Simulation summary

r²SCAN shifted to the HSE06 gap predicts that Y₂WO₄(TeO₃)₂ (space group C2/c, no. 15) has a refractive index at 589 nm (along b) of 2.14, a refractive index at 589 nm (at 3° from a) of 2.16 and a refractive index at 589 nm (nearly perpendicular to the ab plane) of 2.22.
r²SCAN shifted to the HSE06 gap gives KNa₃Au₂As₂ (space group Pm, no. 6) a refractive index at 589 nm (along b) of 2.10, a refractive index at 589 nm (at 37° from c) of 2.93 and a refractive index at 589 nm (at 50° from a) of 4.13.